DFT results

When Y11Ge10 in I4/mmm is calculated with r2SCAN meta-GGA, the hyperbolic window width ΔE is 0.00 eV, the chroma C* is 2, the color coordinate L* is 75, the colour coordinate a* is -1, the b* value is 1 and the minimum plasma frequency over polarization directions is 1.15 eV.

When MgMnGa4Se8 in P-4 is calculated with HSE06 hybrid DFT, the computed E_gap is 2.79 eV.

When Sc2WO6 in P42/mnm (temperature: 300) is calculated with HSE06 hybrid DFT, the HSE06 BTE lattice thermal conductivity κL in the best-conducting direction at 300 K is 10.06 W/(m K), the average isotopically pure lattice thermal conductivity at 300 K (BTE, HSE06) is 9.86 W/(m K), the four-phonon scattering fraction for heat-carrying phonons at 300 K (BTE, HSE06) is 6.5 %, the κ-weighted median phonon MFP (HSE06, BTE, 300 K) is 54.0 nm, the lattice thermal conductivity along the a axis at 300 K from the Boltzmann transport equation with HSE06 is 10.06 W/(m K) and the lattice thermal conductivity along the b axis at 300 K from the Boltzmann transport equation with HSE06 is 10.06 W/(m K).

When V2PdO6 in P-1, #2 (temperature: 300) is calculated with r2SCAN+U, the κph ∥ c (300 K, BTE, r2SCAN with Hubbard U) is 7.32 W/(m K).